| Formula | Symmetry | Method | Calculated energy band gap [eV] |
|---|---|---|---|
| Ag2K3Cl7 | I4/mmm, no. 139 | HSE06 | 0.00 |
| Nb3IrRb2O12 | R-3m, no. 166 | HSE06 | 0.00 |